DFT results

When the Ta(CH3)3Cl2* → Ta(CH2)(CH3)2Cl2* + H* step on Si-terminated TaSi2(10-12) at a N(CH3)2 precoverage of 3.9 nm⁻² (1.53 nm² cell) is calculated with harmonic transition-state theory on RPBE//rev-vdW-DF2 (remark: the surface itself rearranges; the layer rearranges into a higher form than its reference, and a lower one may exist; getting through the layer probably has a higher barrier; may be too fast, as any rise to the separated fragments isn't counted; the reactant is unbound in this method, so this means little), the log10 of the forward rate constant in s⁻¹ (200 °C) is -35.9, the log10 of the forward rate constant in s⁻¹ (300 °C) is -28.3 and the log10 of the forward rate constant in s⁻¹ (400 °C) is -22.9.
When CH3CHCHC* → CH3CCHC* + H* on Al/Ru-terminated RuAl(110) is calculated with harmonic transition-state theory on rev-vdW-DF2 (remark: this method missed its lab check on barriers), the log10 of the forward rate constant in s⁻¹ (200 °C) is 6.7, the log10 of the forward rate constant in s⁻¹ (300 °C) is 7.7, the log10 of the forward rate constant in s⁻¹ (400 °C) is 8.4 and the log10 of the backward rate constant in s⁻¹ (300 °C, per site at unit coverages) is 7.3.